First-principles data

At the HSEsol level, Zn$_2$TeS (space group #122) shows a magnetic moment of 0.00 μ_B/atom.